DFT results

With r2SCAN+U, we obtain for the (111) surface plane of CuCoF4 (space group Cmmm) (top layer 2 F, then CuCo) a magnetic moment within the atomic spheres of the uppermost Co atoms of 2.56 Bohr magnetons and a magnetic moment within the atomic spheres of the uppermost Cu atoms of 0.75 Bohr magnetons.